When the reaction Hf(CH3)(NH2)Cp2* → Hf(NH2)Cp2* + CH3* on Hf/N-terminated HfN(100) is calculated with optB88-vdW//rev-vdW-DF2 (remark: the same calculation in rev-vdW-DF2 missed its lab check), the forward activation barrier from the adsorbed reactant is 0.59 eV.

When Be-substituted ZnO (P63mc, Zn-site dopant fraction 1.39%, dopant density 5.9×10²⁰ cm⁻³) (neutral dopants on a regular lattice, r2SCAN cell of the dopant-free crystal, SOC off) is calculated with r2SCAN (remark: not checked against measurements), the host-core-aligned shift of the valence band maximum (VBM) with doping is -0.024 eV, the Bloch spectral weight of the VB edge is 97 %, the percentage contribution of beryllium to the valence band maximum (VBM) is 0.0 %, the conduction-band shift ΔE<sub>c</sub> relative to the undoped crystal, aligned at the host cores is 0.008 eV, the Bloch spectral weight of the CB edge is 100 % and the Be contribution to the conduction band minimum is 0.4 %.

When In-doped polar orthorhombic ZrO<sub>2</sub> (Pca2₁) with In on 6.25% of cation sites and charge-compensating vacancies on 1.56% of O sites ((001) layer under equibiaxial strain of 0%, one Zr<sub>30</sub>In<sub>2</sub>O<sub>63</sub> special quasi-random cell, domain-wall-free polarization reversal through the tetragonal phase) is calculated with r2SCAN+rVV10 (remark: this method missed its lab check; real films switch at far lower fields), the E<sub>c</sub>,int from the path's maximum slope, forward direction is 8.1 MV/cm and the E<sub>c</sub> (intrinsic, max. path slope, backward) is 8.8 MV/cm.

When one triplet O2 molecule in Ta<sub>2</sub>O<sub>5</sub> (amorphous) (min.-energy site, 1 cell, d(center–nearest atom) = 2.25 Å in pristine glass, min. contact d(O···O) = 2.41 Å) is calculated with rev-vdW-DF2 on r2SCAN+rVV10 geometries (remark: not checked against measurements; a learned potential made the glass; the search can miss sites where the gas takes an electron or reacts), the E(host + dissolved gas) − E(host) − E(free gas) is 0.58 eV.

When the band of the antisymmetric W-F stretch of F bonded to Ru and W (the higher in wavenumber of 2 such; one mode per cell) at the reacting site before the step WF5* → WF4* + F* (earlier: WF6 dissociates at its bond to F) on Ru(0001) with no preadsorbed species (cell area 1.0 nm²) is calculated with PBEsol (remark: not checked against measurements), the out-of-plane IR intensity per cell is 0.0 km/mol.

When 4H-SiC (P63mc) with Be on 6.25% of the Si sites (3.0×10²¹ cm⁻³) (periodic array of neutral dopants, site beside 4 C (hexagonal), at the undoped r2SCAN lattice, site symmetry 3m, no spin-orbit coupling) is calculated with HSE06 on r2SCAN geometries (remark: not checked against measurements), the computed energy gap of the pure host crystal is 3.137 eV.

We ran LAK on r2SCAN geometries on an O atom (bonded to 1 In and 2 Zn; 2.28 Å from the defect) at an O vacancy (charge +2; the missing O was bonded to 2 In and 2 Zn; nearest metals Zn at 2.3 Å, In at 2.3 Å, In at 2.4 Å, Zn at 2.9 Å and Zn at 3.2 Å) in amorphous In-Ga-Zn oxide (In:Ga:Zn = 1:1:2) (remark: such values missed their lab check; a learned potential made the glass; includes a lasting rearrangement of the glass) and found that its ¹⁷O C_Q is 3.06 MHz.

When the solute Fe on the (111) surface of Pt (space group Fm-3m) (unreconstructed, with the B step (close-packed, with a triangular microfacet), on the vicinal (332) surface with terraces 12.8 Å wide, one Fe per 8.3 Å of step, with Fe as an adatom on the terrace, in an fcc hollow) is calculated with PBEsol (remark: not checked against measurements; on a coarse k-mesh), the relative energy ΔE with respect to the preferred terrace adatom site is 0.01 eV.

When gold at the Σ13 (431)[-111] symmetric tilt boundary of body-centered cubic Mo (one solute per 1.01 nm² of boundary area) is calculated with RPBE (remark: only its sign in r2SCAN was checked against measurements), the free-surface minus interface segregation energy per solute atom (Rice-Wang, negative = embrittling), with the most stable site on either fracture surface is -1.46 eV.

When Ti on In's site next to interstitial O in bixbyite In2O3 (space group Ia-3) (charge +1, C1 symmetry, local vibrational mode: the only one, mainly a stretch of O-O) is calculated with r2SCAN, the mode kinetic energy fraction on O at 1.46 Å from the defect's O is 0.50, the kinetic energy distribution (KED) fraction for the O atom in the defect is 0.48 and the angle between ⟨110⟩ and the displacement of the defect O atom is 11 deg.

When an O atom (bonded to 4 In; 2.80 Å from the defect) at an O vacancy holding two H (charge +2; as one H on metal and a hydroxyl; the missing O was bonded to 4 In; nearest metals In at 2.2 Å, In at 2.2 Å, In at 2.2 Å, In at 2.7 Å and In at 3.8 Å) in amorphous In-Ga-O with In:Ga = 3:1 is calculated with r2SCAN (remark: such values missed their lab check; a learned potential made the glass), the ¹⁷O C_Q is 1.45 MHz and the electric field gradient asymmetry parameter is 0.34.

We ran r2SCAN+rVV10 on the band of the umbrella of CH3 bonded to Si (3 modes per cell) at the reacting site before the step O-SiMe3* + ZnEt2 → O-ZnEt* + SiMe3Et (earlier: SiMe3(NMe2) binds at O-H and loses NMe2 as HNMe2) on (101)-oriented alpha-cristobalite SiO<sub>2</sub> with 4.9 Q3 Si-OH surface sites per nm² (cell area 1.6 nm²) (remark: not checked against measurements) and found that its out-of-plane IR intensity per cell is 18 km/mol.

When Zn incorporated on the Al sublattice next to Hf incorporated on the Al sublattice (ZnAl–HfAl) in wurtzite AlN (charge -1, spin 1/2, about Cs symmetry, nucleus: N with 4 Al at 1.87 to 1.90 Å, 3.55 Å from the atom with the most spin) is calculated with r2SCAN on HSE06 geometries (remark: in a test radical the isotropic part was over 25% off the all-electron value), the a<sub>iso</sub>(¹⁴N) is 27.5 MHz and the axial part b of the ¹⁴N hyperfine interaction (A∥ = a<sub>iso</sub> + 2b) is 1.64 MHz.

When Na in an interstitial position (Na<sub>i</sub>) in cubic MgZn<sub>3</sub>Se<sub>4</sub> (space group P-43m, no. 215) (alloy with ordered site occupancies) is calculated with DD-RSH-CAM, the nearest-neighbour Na–Zn distance, charge state +1 is 2.72 Å.

When an O atom (bonded to 4 In; 3.55 Å from the defect) at an O vacancy holding two H (charge 0; as two H on metals; the missing O was bonded to 2 In and 2 Zn; nearest metals Zn at 2.1 Å, In at 2.3 Å, In at 2.5 Å, In at 3.0 Å and Zn at 3.3 Å) in amorphous In-Zn-O with In:Zn = 2:1 is calculated with LAK on r2SCAN geometries (remark: such values missed their lab check; a learned potential made the glass; includes a lasting rearrangement of the glass; the sign means little, as η is near 1), the ¹⁷O C_Q is -1.20 MHz.

When the dissociation of adsorbed SiBr<sub>2</sub>CH<sub>3</sub> into adsorbed CH<sub>3</sub> and SiBr<sub>2</sub> on the Si-terminated Mo<sub>5</sub>Si<sub>3</sub>(110) surface is calculated with rev-vdW-DF2, the breaking C-Si bond distance at the TS is 2.18 Å, the imaginary frequency of the transition state (magnitude, rigid slab) is 258 cm^-1, the q<sub>Bader</sub>(ads) at the TS is -0.43 e and the ZPE correction to the forward barrier is -0.05 eV.

When nitrogen on the oxygen site near the interface of a-HfO<sub>2</sub> on a-InGa<sub>3</sub>Zn<sub>2</sub>O<sub>8</sub> (distance to interface 1 = 2.3 Å, in a-InGa<sub>3</sub>Zn<sub>2</sub>O<sub>8</sub>, nearest neighbors 2 × Ga, 1 × In) is calculated with HSE06 (remark: one site in one model), the spin-only total magnetic moment of the supercell, charge state -1 is 0.00 μB, the minimum bond length at the N atom (N–Ga bond), charge state -1 is 1.844 Å and the atomic charge of N in the intrinsic atomic orbital basis, charge state -1 is -1.08 e.

We ran one-shot HSE06 on r2SCAN+rVV10 orbitals and geometries on a free-standing (100) film of 8 cation layers cut from tetragonal (P42/nmc) Hf0.5Zr0.5O2 (indexed on a 3.6 × 3.6 × 5.2 Å cell, Hf and Zr in alternate planes, with 3 HF taken up on each face per 37 Å² cell) (remark: this method missed its lab check; it may have no barrier to the lower form; sensitive to the arrangement of H; only metastable; the k-mesh can miss a band edge) and found that its ionization energy (IE) from the bulk VBM to the higher of the two faces' vacuum levels is 8.59 eV and its ionisation energy I from bulk E<sub>v</sub> at the face with lower E<sub>vac</sub> is 8.08 eV.

When Nb incorporated on the Al sublattice (NbAl) in trigonal Ni<sub>2</sub>Al<sub>3</sub> (space group P-3m1, no. 164) (lowest-energy inequivalent site) is calculated with r2SCAN (remark: not checked against measurements), the defect formation energy of dissolved Nb, chemical potentials fixed by bulk Nb and bulk Al is 1.69 eV.

When the reaction CH2CC* → CHCC* + H* on Al-terminated NiAl(100) is calculated with harmonic transition-state theory on RPBE//rev-vdW-DF2, the 200 °C forward rate constant, log10(k/s⁻¹) is 0.6, the 300 °C forward rate constant, log10(k/s⁻¹) is 2.9, the 400 °C forward rate constant, log10(k/s⁻¹) is 4.5 and the log10 k<sub>b</sub> (s⁻¹ per site, unit coverages) at 300 °C is 0.6.

When the reaction Ir(C2H4)2(acac)* → Ir(C2H4)(acac)* + C2H4* on Ir(211) precovered with 1.6 acac per nm² (1.82 nm² cell, acac: acetylacetonate) is calculated with optB88-vdW//rev-vdW-DF2 (remark: the same calculation in rev-vdW-DF2 missed its lab check on clean surfaces' barriers; the layer has a lower arrangement that the search missed; the barrier may be too high, as the path starts above the reactants' lowest state; the layer rearranges into a higher form than its reference, and a lower one may exist; the search may have missed a lower arrangement of the layer; DFT didn't follow the whole path), the forward activation barrier from the adsorbed reactant is 0.63 eV and the saddle-point energy with respect to the gaseous reactant is -1.97 eV.

When Si on Hf's site near the interface of amorphous HfO2 on amorphous In3GaZn2O8 (0.2 Å into the amorphous In3GaZn2O8 from interface 1, at a site bonded to 6 O) is calculated with HSE06 (remark: one site in one model; a metastable level; the glass itself may hold the carrier; includes a wider rearrangement of the stack; this method missed its lab check; includes rebonding), the ΔQ (+1/0) is 22.8 amu^½ Å.

When O in an interstitial position next to Pt on a lattice site (O<sub>i</sub>–Pt<sub>Si</sub>) in diamond cubic Si (space group Fd-3m, no. 227) (most favourable atomic arrangement for each defect charge) is calculated with HSE06, the (-/0) acceptor level above the valence band is 0.95 eV, the ∂(ε(0/-1) − E<sub>VBM</sub>)/∂P is 4 meV/GPa and the pressure coefficient of the (0/-1) transition level relative to the conduction band, as depth below the CBM is -21 meV/GPa.

When an extra W atom in fluorosilicate glass (SiOF) with 7% F (Fermi level at mid-gap) is calculated with DD-PBE0 on r2SCAN geometries (remark: not checked against measurements; the glass is a bond-switching model; no lower charge was tried), the minimum-energy charge state q is 2 e.